takedaite (tricalcium diborate) | DFT (r2SCAN) | specific isochoric heat capacity cv at T = 298 K 0.777 J g⁻¹ K⁻¹
VSiO(PO4)2 in P4/ncc | r2SCAN+U | specific isochoric heat capacity cv at T = 298 K 0.697 J g⁻¹ K⁻¹
LaAu2O4 in C2/c | DFT (r2SCAN) | specific isochoric heat capacity cv at T = 298 K 0.243 J g⁻¹ K⁻¹
Li7VN4 in P42/nmc | DFT (r2SCAN) | specific isochoric heat capacity cv at T = 298 K 1.30 J g⁻¹ K⁻¹
Ba2NiN2 in I4/mmm | DFT (r2SCAN) | specific isochoric heat capacity cv at T = 298 K 0.302 J g⁻¹ K⁻¹
Y2SeS2 in Immm | r2SCAN+rVV10 | specific isochoric heat capacity cv at T = 298 K 0.361 J g⁻¹ K⁻¹
Dy3NiGaS7 in P63 | DFT (r2SCAN) | specific isochoric heat capacity cv at T = 298 K 0.326 J g⁻¹ K⁻¹
NiCoMnF6 in P42nm | r2SCAN+U | specific isochoric heat capacity cv at T = 298 K 0.671 J g⁻¹ K⁻¹